First-principles data

## AlN (aluminum nitride), Ti incorporated on the Al sublattice, charge 0, spin 1/2, about Cs symmetry, nucleus: N with 3 Al at 1.87 to 1.90 Å and 1 Ti at 1.96 Å, 1.96 Å from the atom with the most spin
r2SCAN on HSE06 geometries results
quadrupole coupling eQVzz/h of ¹⁴N: -0.78 MHz
net spin on the atom (in its Voronoi cell): 0.000 electrons